Calculated properties

Nd2O3 in P-3m1, (01-11) surface
functional: r2SCAN
r2SCAN E_ads(CH4, molecular): -0.18 eV

strontium tantalum carbide (SrTa4C4) in I4/m, (1 2 0) facet
functional: PBEsol
E_vac − EF: 3.24 eV